Calculations on a sheet of In7GaSe8 [Cm] (1 layer) with rVV10 yield a mean electron effective mass of 0.17 electron masses.

Calculations on a sheet of MgI2 [P3m1] (1 layer) with PBEsol+D3(BJ) yield a mean electron effective mass of 0.84 electron masses.

With N12, we obtain for CaZnSi2N4 [I-4] a mean electron effective mass of 0.38 electron masses.

With PBEsol, we obtain for triclinic MgGaAlSeS2Te [#1] a mean electron effective mass of 0.26 electron masses.